Calculated properties

crystal, case, functional, remark, result
"ZrO₂, tetragonal, S.G. P42/nmc, cation sites 3.12% Lu and 3.12% Nb", "stress-free, one quasi-random Zr30LuNbO64 cell", DFT (PBEsol), not checked against measurements, pseudocubic short-axis length 5.070 Å; intermediate-length cell edge in the pseudocubic setting 5.074 Å; largest pseudocubic lattice parameter 5.181 Å
layered perovskite Sr₃Ti₂O₇ (Ruddlesden-Popper type) with Ba occupying 2 of the Sr sites in every 2 formula units, "lowest arrangement found, stress-free, space group I4/mmm, the ideal Ruddlesden-Popper cell's axes a ≤ b, single domain at 0 K and fixed strain", DFT-LDA, the same calculation in r2SCAN+rVV10 missed its lab check; functionals disagree over twofold along one direction, average total (electronic + ionic) dielectric constant 107; static dielectric constant along a 146; static ε_r along b 146; static k value in the c direction 28.5
a-InGaZnO (In:Ga:Zn = 4:1:1), "O atom (bonded to 4 In at 2.17 to 2.31 Å), defect-free, quenched sample 2", DFT (r2SCAN), such values missed their lab check; a learned potential made the glass, NQCC C_Q for ¹⁷O -1.97 MHz; quadrupolar asymmetry 0.56
gaseous SnMe(NH2)2, name: diamido(methyl)tin, ωB97M-V without VV10//ωB97X-D3(BJ), -, electric dipole moment 1.57 D
Ni(tmeda)Cl adsorbed on Ni(111), tmeda: tetramethylethylenediamine, rev-vdW-DF2, "this method missed its lab check; some starts fell apart, so it may be short-lived", "formation energy E_f with respect to solid nickel and gaseous CH₄, NH₃, HCl and H₂ 3.16 eV"
gas-phase reaction ZnClI → ZnI + Cl, -, ωB97M-V//PBE0-D3(BJ), -, enthalpy of bond dissociation at 298 K 423.6 kJ/mol; Gibbs free energy change of the reaction at 298 K and 1 bar 384 kJ/mol; Gibbs free energy change of the reaction at 500 K and 1 bar 357 kJ/mol; Gibbs free energy change of the reaction at 700 K and 1 bar 329 kJ/mol
bulk GaAs (F-43m) in which Ge substitutes for 6.25% of the Ga (N_Ge = 1.4×10²¹ cm⁻³), "periodic array of neutral dopants, at the undoped r2SCAN lattice, site symmetry -43m", DFT (r2SCAN), not checked against measurements, average bond length around Ge 2.498 Å; Ge off-center displacement 0.00 Å; mean undoped-host bond length at the substitution site 2.454 Å
amorphous In-Ga-O with In:Ga = 1:5, "O atom (bonded to 3 Ga; 3.06 Å from the defect) at an O vacancy holding one H (charge +1; as H on metal; the missing O was bonded to 3 Ga; nearest metals Ga at 1.9 Å, Ga at 2.1 Å, Ga at 2.3 Å, In at 3.0 Å and Ga at 3.4 Å)", DFT (r2SCAN), "not checked against measurements; a learned potential made the glass; without the cell's charged background, about 0.2 eV higher per unit of positive charge; with the core hole its sign may differ", "O 1s binding energy shift without final-state effects, relative to the O average in the defect-free film 1.11 eV; ΔE_B(O 1s, initial state) with respect to the same site in the defect-free cell 0.45 eV"